Simulation summary

crystal  case  method  remark  result
O vacancy whose neighbors include 2 N in place of 2 O, near the interface of a-Al2O3 on a-InGaZnO4  z = 0.4 Å into amorphous Al2O3, with z = 0 at interface 2  r2SCAN  one site in one model; the defect moves or rebonds away from this site; includes a wider rearrangement of the stack; an unsure charge correction; the same calculation in HSE06 missed its lab check  +3/+2 trap level above the valence band edge of amorphous InGaZnO4 1.39 eV
missing O atom near the interface of amorphous SiO2 with amorphous InGaZnO4, atomistic model 2  at a depth of 0.5 Å in amorphous InGaZnO4 from interface 1, with 1 In, 1 Si and 1 Zn nearest neighbors  HSE06  one site in one model; a metastable level; the glass itself may hold the carrier; includes a wider rearrangement of the stack; not converged with the cell's size; this method missed its lab check  +1/0 trap level above the valence band edge of amorphous InGaZnO4 2.51 eV; conduction band minimum of amorphous InGaZnO4 minus the (+1/0) charge transition level 0.11 eV; +1/0 trap level above the valence band edge of amorphous SiO2 3.98 eV; conduction band minimum of amorphous SiO2 minus the (+1/0) charge transition level 3.49 eV
oxygen vacancy with incorporated fluorine near the interface between amorphous HfO2 and the amorphous InGaZnO4 beneath it  z = 1.0 Å into amorphous InGaZnO4, with z = 0 at interface 1  TASK  one site in one model; one charge is only metastable; includes a wider rearrangement of the stack; the same calculation in HSE06 missed its lab check  +1/0 trap level above the valence band edge of amorphous InGaZnO4 3.94 eV